GGA-PBEsol run on amorphous solid AuAl₂, generated by melt quenching (remark: a learned potential made the glass) finished: minimum Au–Au interatomic distance = 2.74 Å, minimum Au–Al pair distance r_min = 2.43 Å, minimum Al–Al interatomic distance = 2.56 Å